First-principles data

Q: What does HSE06 on r2SCAN geometries give for rutile GeO₂ (P42/mnm) doped with Mo on 4.17% of the Ge sites (1.5×10²¹ cm⁻³) (periodic dopants in charge state q = 0, undoped lattice parameters from r2SCAN, w/o SOC) (remark: not checked against measurements)?
A: The theoretical mean energy of the second-lowest majority-spin impurity band in the gap above the valence band edge is 1.96 eV, the theoretical E − EV at the bottom of the second-lowest majority-spin in-gap impurity band is 1.93 eV, the theoretical top of the second-lowest in-gap impurity band (majority spin) vs. VBM is 1.98 eV, the filling of the second-lowest majority-spin impurity band in the gap is 100 %, the percentage of the second-lowest majority-spin gap impurity band residing on the Mo atom is 68 % and the contribution of the neighbors of Mo to the second-lowest majority-spin impurity band in the gap is 23 %.